DFT results

We ran DFT-r2SCAN on K₂AgNbO₄ (I4̄, no. 82) and found that its distance to the convex hull is 76 meV atom⁻¹, its cohesion energy is 4.81 eV atom⁻¹ and its mass per unit volume is 3.97 g/cm3. When CrGaAl (P4₂/mmc, no. 131) is calculated with DFT-r2SCAN, the formation energy is -0.1 eV atom⁻¹. When La₄Sn₂O (I4/mmm, no. 139) is calculated with DFT-r2SCAN, the net spin magnetic moment including spin–orbit interaction is 1.55 μB per formula unit. We ran DFT-r2SCAN on Sc₅Ge₄ (C2/m, no. 12) and found that its elastic modulus c44 is 87.5 GPa, its elastic modulus c55 is 47.1 GPa, its elastic modulus c66 is 66.0 GPa, its elastic modulus c15 is -5.6 GPa, its elastic modulus c25 is 0.3 GPa and its elastic modulus c35 is -6.7 GPa.